Q: What does HSE06 give for Mn on the Cu site in tetragonal Cu2 La1 Mg6 (P4/mmm, No. 123) (12.5% Mn) (remark: doubtful: the k-mesh, or the interpolation on it, may be too coarse)?
A: The D(E) averaged from about 0.4 eV below to about 0.4 eV above E_F is 0.443 states/eV per atom and the spin polarization near the Fermi level is -0.12 %.

Task: estimate the r2SCAN+D3(BJ) result for a neutral S-on-Se antisite in AlPS2Se2 (P222) (24-atom cell).
Answer: mean outward displacement of first-shell atoms from the defect site 0.022 Å and maximum displacement of a host atom from its unrelaxed position 0.079 Å

Q: What does HSE06 give for Pb on the Sn site in hexagonal C2 Mg1 Sn1 Ti4 (P-6m2, No. 187) (1 in 4)?
A: The D(E) averaged from about 0.4 eV below to about 0.4 eV above E_F is 0.356 states/eV per atom.

Task: estimate the HSE06 result for Cl on the Te site in hexagonal Au1 K1 Te1 (P6_3/mmc, No. 194) (1 in 8).
Answer: calculated E_gap (HOMO-LUMO) 0.000 eV

Task: estimate the HSE06+BSE result for the (001) surface of monoclinic Cu1 Rb1 Te3 (C2/c, No. 15) (3.8 Å film).
Answer: lowest direct exciton binding energy 0.999 eV and lowest optically allowed excitonic transition energy 0.681 eV

Q: What does r2SCAN give for the (110) surface of tetragonal Au2 Mg3 Pt1 (P4/mmm, No. 123) (6.7 Å film)?
A: The D(E) averaged from about 0.2 eV below to about 0.2 eV above E_F is 0.308 states/eV per atom.

Q: What does HISS+SOC give for the (10-10) surface of hexagonal Al3 Ca3 Pt1 Sn2 (P-62m, No. 189) (18.8 Å film) (remark: doubtful: it includes the strain energy of another functional's geometry)?
A: The specific surface energy is 0.9 J/m2.

Task: estimate the HSE06 result for Ca on the Sr site in tetragonal Pd1 Sn3 Sr1 (I4mm, No. 107) (1 in 5).
Answer: D(E) averaged from about 0.4 eV below to about 0.4 eV above E_F 0.269 states/eV per atom

Q: What does MS1 give for Co substituting for Ni (site 2 of 3) in Ni6Sb (P4/mmm) (1 in 24)?
A: The D(E) averaged from about 0.4 eV below to about 0.4 eV above E_F is 0.829 states/eV per atom, the spin polarization near the Fermi level is -50.58 %, the total spin moment m_s of the cell is 13.96 μB and the maximum site-projected spin moment is 2.055 μB.

Q: What does PET-OMat-S (machine-learned potential) give for Ba on the Cs site (site 1 of 2) in tetragonal Cs3 O4 Re1 (I-42m, No. 121) (1 in 12) (remark: doubtful: it relaxed to a cell whose proportions differ from the given one's by over 8%)?
A: The energy of substitution is 0.1 eV.

Task: estimate the MVS result for rhombohedral As3 P1 S3 Y8 (R-3m, No. 166).
Answer: D(E) averaged from about 0.4 eV below to about 0.4 eV above E_F 0.345 states/eV per atom

Q: What does HSE06 give for rhombohedral Au1 Ir2 Sc4 (R-3m, No. 166)?
A: The D(E) averaged from about 0.4 eV below to about 0.4 eV above E_F is 0.440 states/eV per atom.

Task: estimate the r2SCAN result for Nb on the W site (site 1 of 2) in hexagonal C5 Mo1 W4 (P-6m2, No. 187) (1 in 16).
Answer: length of lattice vector a 2.917 Å, lattice parameter c 14.18 Å, mean distance between the dopant and its 6 nearest neighbours 2.238 Å and ΔV_atom/V_atom 0.488 %

Task: estimate the PET-MAD-S 1.6+D3(BJ) (machine-learned potential) result for monoclinic As1 P1 Sb2 Si2 Zn2 (C2, No. 5).
Answer: B_0 66 GPa

Q: What does r2SCAN give for a neutral Si vacancy (5-fold site) in tetragonal Ge1 La2 Ni4 Si3 (P-4m2, No. 115) (30-atom cell)?
A: The D(E) averaged from about 0.4 eV below to about 0.4 eV above E_F is 0.563 states/eV per atom.

Task: estimate the HSE06 result for Sb on the Sn site in tetragonal Ag5 In1 Sn1 (P4/mmm, No. 123) (1 in 4).
Answer: D(E) averaged from about 0.4 eV below to about 0.4 eV above E_F 0.298 states/eV per atom